First-principles data

Q: What does phonons at Γ and the response to a field (r2SCAN+D4) give for As₂Te₂S [R3̄m]?
A: The εs (AMSET input) is 224.5 and the effective polar phonon frequency in energy units is 26 meV.